Computed values

formula; case; functional; remark; Se 3d5/2 core-level binding energy relative to E_F (calibrated against one experimental peak) [eV]
Co(0001) (clean surface); Se atom (bonded to 3 Co of the surface) of reacted H2Se (split into Se (on Co) and 2 × H (on Co)), coverage 1.19 per nm²; RPBE ΔSCF on r²SCAN+rVV10 geometries; "its lab check passed, but had no case like this; its calibration, in a metal, may not carry over; other products may be lower"; 53.43